Q: What does r2SCAN meta-GGA give for the (10-1) surface of CaPb2UO6 (space group P21/c) (ending in O over O)?
A: The shift of the outer O atoms toward the vacuum, relative to the slab midplane is -0.22 Å.

Q: What does r2SCAN meta-GGA give for the (110) surface of Bi12SiO20 (space group I23, cubic) (top layer Bi, then 3 O)?
A: The shift of the outer Bi atoms toward the vacuum, relative to the slab midplane is -0.30 Å.

Task: estimate the r2SCAN meta-GGA result for the (100) surface of Pt (top layer Pt, then Pt).
Answer: shift of the outer Pt atoms toward the vacuum, relative to the slab midplane -0.06 Å

Task: estimate the r2SCAN meta-GGA result for the (011) surface of ZnScRhO4 (space group Imma, orthorhombic) (top layer a half-occupied layer of Sc, then Zn).
Answer: shift of the outer Sc atoms toward the vacuum, relative to the slab midplane -0.30 Å

Task: estimate the r2SCAN+U result for the (001) surface of Ca2MnWO6 (space group P21/c) (ending in half a plane of Ca over O, O, O, MnW, O, O, O, 2 Ca and O).
Answer: shift of the outer Ca atoms toward the vacuum, relative to the slab midplane -0.34 Å

Q: What does r2SCAN meta-GGA give for the (21-34) surface of KTlO2 (space group R-3m, rhombohedral) (top layer KTlO2, then KTlO2)?
A: The shift of the outer O atoms toward the vacuum, relative to the slab midplane is 0.05 Å, the shift of the outer K atoms toward the vacuum, relative to the slab midplane is 0.28 Å and the shift of the outer Tl atoms toward the vacuum, relative to the slab midplane is -0.11 Å.

Task: estimate the r2SCAN meta-GGA result for the (101) surface of NdPS (space group Pnma, orthorhombic) (top layer Nd, then Nd and S).
Answer: shift of the outer Nd atoms toward the vacuum, relative to the slab midplane -0.32 Å

Task: estimate the r2SCAN+rVV10 result for the (1-10) surface of C12H10Eu2O16 (space group P-1, triclinic) (top layer H, then a half-occupied layer of O and H).
Answer: shift of the outer H atoms toward the vacuum, relative to the slab midplane -0.40 Å

Q: What does r2SCAN+rVV10 give for the (130) surface of HfS3 (space group Cmcm) (ending in S over S (out of HfS), Hf (out of HfS), S and S)?
A: The shift of the outer S atoms toward the vacuum, relative to the slab midplane is -0.11 Å.

Task: estimate the r2SCAN meta-GGA result for the (001) surface of SrY2O4 (space group Pnma) (ending in O over O and Sr).
Answer: shift of the outer O atoms toward the vacuum, relative to the slab midplane -0.21 Å

Task: estimate the r2SCAN+rVV10 result for the (100) surface of antiperovskite Ba3SnO (space group Pm-3m, cubic) (top layer a half-occupied layer of Ba2O, then BaSn).
Answer: shift of the outer Ba atoms toward the vacuum, relative to the slab midplane -0.20 Å and shift of the outer O atoms toward the vacuum, relative to the slab midplane -0.22 Å

Q: What does r2SCAN meta-GGA give for the (110) surface of FeB2 (space group Pnma, orthorhombic) (top layer B, then FeB)?
A: The shift of the outer B atoms toward the vacuum, relative to the slab midplane is -1.13 Å.

Task: estimate the r2SCAN+U result for the (10-3) surface of BaMgMnF7 (space group P21/c) (ending in half a plane of BaMgMnF7 over BaMgMnF7 and BaMgMnF7).
Answer: shift of the outer Ba atoms toward the vacuum, relative to the slab midplane -0.21 Å, shift of the outer Mn atoms toward the vacuum, relative to the slab midplane -0.48 Å and shift of the outer Mg atoms toward the vacuum, relative to the slab midplane -0.61 Å

Task: estimate the r2SCAN meta-GGA result for the (11-20) surface of Li2(BH4)(NH2) (space group R-3) (ending in H over 2 H and Li).
Answer: shift of the outer H atoms toward the vacuum, relative to the slab midplane 0.03 Å

Task: estimate the r2SCAN meta-GGA result for the (11-20) surface of CuPt-ordered GaAlAs2 (space group R3m) (ending in GaAlAs2 over GaAlAs2).
Answer: shift of the outer Ga atoms toward the vacuum, relative to the slab midplane -0.46 Å, shift of the outer As atoms toward the vacuum, relative to the slab midplane 0.22 Å and shift of the outer Al atoms toward the vacuum, relative to the slab midplane -0.46 Å

Task: estimate the r2SCAN meta-GGA result for the (101) surface of SrNi2As2 (space group I4/mmm, tetragonal) (top layer As, then Ni).
Answer: shift of the outer As atoms toward the vacuum, relative to the slab midplane 0.06 Å

Q: What does r2SCAN meta-GGA give for the (01-12) surface of α-AgGaO2 (space group R-3m, rhombohedral) (top layer O, then AgGa)?
A: The shift of the outer O atoms toward the vacuum, relative to the slab midplane is -0.04 Å.

Q: What does r2SCAN meta-GGA give for the (101) surface of Nb4CoP (space group P4/mcc, tetragonal) (top layer 2 Nb, then CoP)?
A: The shift of the outer Nb atoms toward the vacuum, relative to the slab midplane is -0.20 Å.

Q: What does r2SCAN meta-GGA give for the (111) surface of HoHg (space group Pm-3m, cubic) (top layer a half-occupied layer of Hg, then Ho)?
A: The shift of the outer Hg atoms toward the vacuum, relative to the slab midplane is -0.25 Å.

Q: What does r2SCAN meta-GGA give for the (0001) surface of MgHfZn4 (space group P6/mmm, hexagonal) (top layer a half-occupied layer of Mg, then 2 Zn)?
A: The shift of the outer Mg atoms toward the vacuum, relative to the slab midplane is -0.22 Å.

Task: estimate the r2SCAN meta-GGA result for the (101) surface of YIrGa (space group Pnma, orthorhombic) (top layer YIr, then Y).
Answer: shift of the outer Y atoms toward the vacuum, relative to the slab midplane -0.10 Å and shift of the outer Ir atoms toward the vacuum, relative to the slab midplane -0.34 Å

Q: What does r2SCAN meta-GGA give for the (101) surface of MnPd5S (space group P4/mmm, tetragonal) (top layer a half-occupied layer of Pd, then Pd and Pd)?
A: The shift of the outer Pd atoms toward the vacuum, relative to the slab midplane is -0.25 Å.

Q: What does r2SCAN+rVV10 give for the (001) surface of SrLaBi2S6 (space group P21/c, monoclinic) (top layer Bi (out of BiS), then S, S (out of BiS) and Sr)?
A: The shift of the outer Bi atoms toward the vacuum, relative to the slab midplane is 0.06 Å.

Task: estimate the r2SCAN meta-GGA result for the (0001) surface of LaSi10 (space group P63/mmc, hexagonal) (top layer LaSi10, then LaSi10).
Answer: shift of the outer La atoms toward the vacuum, relative to the slab midplane -0.25 Å

Task: estimate the r2SCAN+rVV10 result for the (011) surface of Sb2F7 (space group P21/m, monoclinic) (top layer a half-occupied layer of F, then a half-occupied layer of F and F).
Answer: shift of the outer F atoms toward the vacuum, relative to the slab midplane -0.20 Å

Q: What does r2SCAN meta-GGA give for the (011) surface of KLi2BO3 (space group Pnma) (ending in Li over K)?
A: The shift of the outer Li atoms toward the vacuum, relative to the slab midplane is -0.47 Å.

Q: What does r2SCAN meta-GGA give for the (010) surface of Sr11Mg2Si10 (space group C2/m, monoclinic) (top layer Sr11Mg2Si10, then Sr11Mg2Si10)?
A: The shift of the outer Mg atoms toward the vacuum, relative to the slab midplane is -0.09 Å.

Q: What does r2SCAN+U give for the (001) surface of Sr2Ni(SeO3)3 (space group P-1, triclinic) (top layer O, then Se, O, O and O)?
A: The shift of the outer O atoms toward the vacuum, relative to the slab midplane is -1.00 Å.

Q: What does r2SCAN meta-GGA give for the (11-1) surface of Ba4ErRu3O12 (space group Cm, monoclinic) (top layer BaO, then BaO3)?
A: The shift of the outer Ba atoms toward the vacuum, relative to the slab midplane is -0.19 Å and the shift of the outer O atoms toward the vacuum, relative to the slab midplane is -0.17 Å.

Task: estimate the r2SCAN meta-GGA result for the (013) surface of Au2Al (space group Pnma) (ending in AuAl over Au).
Answer: shift of the outer Al atoms toward the vacuum, relative to the slab midplane -0.08 Å and shift of the outer Au atoms toward the vacuum, relative to the slab midplane 0.07 Å

Q: What does r2SCAN meta-GGA give for the (001) surface of CaCuP2O7 (space group P21/c, monoclinic) (top layer a half-occupied layer of O, then P, O, O, a half-occupied layer of O and Cu)?
A: The shift of the outer O atoms toward the vacuum, relative to the slab midplane is 0.04 Å.

Q: What does r2SCAN+rVV10 give for the (10-11) surface of Bi8Te3 (space group R-3m, rhombohedral) (top layer a half-occupied layer of Te, then Bi, Bi, Te, Bi, Bi and Bi)?
A: The shift of the outer Te atoms toward the vacuum, relative to the slab midplane is -0.09 Å.